Crystal  Symmetry  Case  Functional  Remark  Change in relaxed work of separation per Si atom (bulk-to-surface segregation energy, negative if embrittling) [eV]  Relaxed (W_sep − W_sep,pure)/W_sep,pure [%]
Cu  Fm-3m, No. 225  cleavage through a sheet of Si on Cu sites in the (100) plane, 3.92 Si atoms/nm² (1 per 4 primitive surface cells), charge-neutral supercell, cleaved between atomic layers 1.79 Å apart  PBEsol on rescaled r2SCAN geometries  the same calculation in r2SCAN missed its lab check  -0.24  -4.2